Computed values

Task: estimate the DFT-PBEsol result for Al diffusing along the Σ11 (113)[1$\bar{1}$0] STGB of fcc Ir (remark: the same calculation in r2SCAN missed its lab check).
Answer: E$_m$ of the substitutional Al–Ir vacancy pair along [1$\bar{1}$0] 1.36 eV and E$_m$ of the substitutional Al–Ir vacancy pair along [33$\bar{2}$] 2.58 eV